DFT results

| crystal | space group | case | method | remark | result |
|---|---|---|---|---|---|
| Ta4Nb5 | P-3m1 | - | GGA-PBEsol | - | lowest optical phonon at the zone centre (negative if imaginary) 63.69 cm⁻¹ |
| CsAuH₃ | I4/mmm, No. 139 | (100) face, 12.5 Å thick layer | BEEF-vdW | - | calculated band gap 3.3 eV |
| HfWS₄ | P2₁, No. 4 | - | GGA-PBEsol | - | volume 17 Å³/atom |
| Hf₅S₆Se₂Te₂ | Cm, No. 8 | point defect Lu_Hf (next to 4 S, 1 Se and 1 Te), 1 of 10 replaced | vdW-DF2 | - | calculated widest gap near the Fermi level 0.405 eV; calculated gap between filled and empty levels 0.000 eV |
| CoPt₈ | I4/mmm, No. 139 | (100) face, 4.1 Å thick layer | GGA-PBEsol | - | density of states within about 0.2 eV of the Fermi level 1.777 states/eV per atom; largest spin moment on one atom 2.081 μB |
| ZnCdHg₄Se₂Te₄ | C2, No. 5 | - | r²SCAN | - | formation energy -0.3 eV/atom |
| Ti₃MoCu₂ | P4/mmm, No. 123 | - | r²SCAN | - | bulk modulus 148 GPa |
| Ga3B2NP4 | R3m | (11-20) surface, 5.2 Å film | optPBE-vdW | - | work function 5.4 eV |
| beta-MoSi₂ | - | point defect Ru_Si, 1 of 18 replaced | PET-OMat-S (machine-learned potential) | - | substitution energy 1.4 eV |
| Ag₂TaPO₆ | C2/m, No. 12 | - | PET-MAD-S 1.6 (machine-learned potential) | - | volume 13 Å³/atom |
| TiCr₂Mn | F-43m, No. 216 | neutral point defect V_Ti, 32-atom supercell, referenced to the pure elements | GGA-PBEsol | - | formation energy 3.8 eV |
| ZrIrAs | P31m, No. 157 | neutral point defect V_As (next to 6 Ir and 3 Zr), cell size N_atoms = 27 | r2SCAN+rVV10 | - | density of states within about 0.4 eV of the Fermi level 0.424 states/eV per atom |
| WMoSn | I4/mmm, No. 139 | point defect Mn_Mo, 1 of 10 replaced | r²SCAN | - | density of states within about 0.4 eV of the Fermi level 0.388 states/eV per atom |
| CsI₂Br | Pnma, No. 62 | (001) face, 9.7 Å thick layer | PET-MAD-S 1.6 (machine-learned potential) | - | surface energy 0.1 J/m2 |
| CaTiGe₂O₇ | C2, No. 5 | point defect F_O (site 2 of 4), 1 of 21 replaced | r2SCAN+D3(BJ)-ATM | - | calculated widest gap near the Fermi level 3.425 eV; calculated gap between filled and empty levels 0.000 eV |
| ReTe2 | P-1 | sheet, 1 layer | r2SCAN+D3(BJ) | - | mean electron effective mass 1.08 m_e |
| Pb₇Se₅Te₂ | C2/m, No. 12 | neutral point defect V_Te, cell size N_atoms = 42 | r²SCAN | - | mean outward shift of the defect site's first shell of neighbours -0.148 Å; largest shift of a host atom 0.381 Å |
| UNiGa5 | P4/mmm | neutral Ni-on-Ga antisite (12-fold site), 28-atom cell | HSE12s | not the ground state | density of states within about 0.4 eV of the Fermi level 0.298 states/eV per atom; spin polarisation near the Fermi level -6.92 %; largest spin moment on one atom 1.971 μB |
| PdNiCu₄ | - | (110) slab, about 9 Å thick, with gold in place of the outermost copper | GGA-PBEsol | - | work function 5.3 eV |
| CuIn₂SbSe₂ | F222, No. 22 | - | PET-MAD-S 1.6 (machine-learned potential) | - | volume 28 Å³/atom |
| delafossite CuAlO₂ | R-3m, No. 166 | point defect W_Al, 1 of 13 replaced | vdW-DF2 | - | net spin moment of the cell 3 μB; largest spin moment on one atom 2.132 μB |
| Fr₃Ag₃Sb₂ | R-3m, No. 166 | - | DD-r2SCANH | - | calculated band gap 2.2 eV |
| LaH₂I | R-3m, No. 166 | - | SevenNet-0+D3(BJ) (machine-learned potential) | - | formation energy -1.2 eV/atom |
| Ti7VSi8 | Pmmm | Mn substituting for Ti (site 5 of 5), 1 in 14 | HSE | - | substitution energy 1.0 eV |